Cs7Zn12GaSe16 [P1]; r2SCAN+rVV10; formation energy per atom -1.02 eV atom⁻¹
hexagonal YB<sub>3</sub>C<sub>3</sub> [P6<sub>3</sub>22, hexagonal]; HSE06; formation energy per atom -0.30 eV atom⁻¹
trigonal Ta<sub>12</sub>InGa<sub>3</sub>C<sub>8</sub>Sb [P3m1, trigonal]; r2SCAN; formation energy per atom -0.56 eV atom⁻¹
tetragonal Ag<sub>5</sub>AlTe<sub>4</sub> [P-42m, tetragonal]; r2SCAN+rVV10; formation energy per atom -0.10 eV atom⁻¹